First-principles data

Crystal, Space group, Theory, Remark, Energy of formation [eV/atom], lab value
orthorhombic BaCaIr2Ge6, "Amm2, #38", DFT-r2SCAN, -, -0.54, -
trigonal WTa2V3C3, "P3m1, #156", DFT-HSE06, -, -0.56, -
SrMg2InAl, I4mm, DFT-r2SCAN, -, -0.27, -
trigonal MoTiSiC3, "P3m1, #156", DFT-HSE06, -, 0.12, -
Pb2O3, R-3, DFT-PBEsol, -, -0.99, Pb2O3 (P21/c): formation enthalpy = -491.7 kJ/mol (298 K)
hexagonal YAu5, "P6/mmm, #191", TM, -, -0.31, -
monoclinic InGa3AlP5, "Cm, #8", DFT-PBEsol, -, -0.39, -
cubic NiPtAl2, "Fm-3m, #225", DFT-HSE06, -, -0.94, -
orthorhombic La2Pt2Mg, "Immm, #71", MS-B86bl, doubtful: it includes the strain energy of another functional's geometry, -0.92, -
orthorhombic La2SeSCl2, "Pmn21, #31", r2SCAN+D4, -, -2.64, -
cubic MoCu3, "Fm-3m, #225", RPA@PBEsol, doubtful: it includes the strain energy of another functional's geometry, 0.34, -
tetragonal W2IrRu, "I4/mmm, #139", DFT-r2SCAN, -, -0.12, -